DFT results

crystal & system & method & remark & kinetic energy left in the outward centre-of-mass motion of SiF$_3$ once free of the surface, estimated for a recoil of 4.865 eV [eV] \\
\hline
F-modified Si(100) (13.5 F atoms/nm² added to the clean p(2×2) buckled-dimer surface) & recoil ejection of SiF3 from the surface, center-of-mass impulse on SiF$_3$ along the outward normal, with its Si atom 1.24 Å below the highest atom and 1 Si-Si bond to the substrate, cell area 1.18 nm², T = 0 K & r2SCAN molecular dynamics & not checked against measurements & 0.15 \\